DFT results

- BH2Cl adsorbate on Rh(100): rev-vdW-DF2 (remark: some starts fell apart, so it may be short-lived) d_min(B–Rh), adsorbate B to surface Rh 2.11 angstrom, d_min(H–Rh), adsorbate H to surface Rh 1.69 angstrom, d_min(Cl–Rh), adsorbate Cl to surface Rh 2.46 angstrom, longest B-H bond length in the adsorbate 1.38 angstrom, B–Cl bond length in the adsorbate 2.01 angstrom